Compound & Symmetry & Method & Result \\
\hline
PSY$_{2}$ & No. 166 & DFT-r2SCAN & S quadrupolar coupling magnitude 1.28 MHz; highest ν$_{NQR}$(S) 0.639 MHz \\
CoPt5Sb & P4/mmm & DFT-r2SCAN & normalized volume derivative of the magnetic moment, (V/M)(dM/dV) 0.28; hydrostatic bulk modulus 203 GPa \\
La2(HPO3)3·2H2O & P-1 & DFT-r2SCAN & Bader partial charge averaged over La sites 2.34 e; Bader partial charge averaged over H sites 0.10 e; Bader partial charge averaged over P sites 3.67 e; Bader partial charge averaged over O sites -1.49 e \\
As$_{2}$Co$_{2}$CuO$_{8}$ & No. 2 & r²SCAN+U & mean atomic volume 12 Å³/atom \\